Formula	Symmetry	Case	Functional	Remark	Result
NiRuSi(10-10) slab	P-62m	thickness t = 5.8 Å	PBEsol	-	N(E) within ~0.2 eV of EF 1.100 states/eV per atom
NiPdSi2(110) slab	Pmm2	thickness t = 11.4 Å	r2SCAN+rVV10	-	N(E) within ~0.2 eV of EF 0.226 states/eV per atom
Ti3Hf	Imm2	-	PBEsol	-	N(E) within ~0.2 eV of EF 1.061 states/eV per atom; average Fermi velocity 2.623 10⁵ m/s
SnZrSe4	P2/m	two-dimensional (2D) nanosheet, layer count 2	rVV10	-	N(E) within ~0.2 eV of EF 0.226 states/eV per atom
Ni3Al4	C2/m	(001) surface, 9.0 Å film	vdW-DF2	doubtful	N(E) within ~0.2 eV of EF 0.523 states/eV per atom
Te	-	(0001) surface slab, ~8 Å thick, outermost Te replaced by Se	r2SCAN+D3(BJ)	-	N(E) within ~0.2 eV of EF 0.421 states/eV per atom
Ni2Co2Fe	-	(100) surface slab, film thickness ~11 Å, plane indexed on the ordered lattice, Pt replacing the outermost Co atoms	PBE	-	N(E) within ~0.2 eV of EF 1.159 states/eV per atom; spin polarization P close to the Fermi level -60.10 %; highest spin magnetic moment among all atomic sites 2.743 Bohr magnetons
YTe3	Cmcm	-	PBE+D3(BJ)	-	N(E) within ~0.2 eV of EF 0.236 states/eV per atom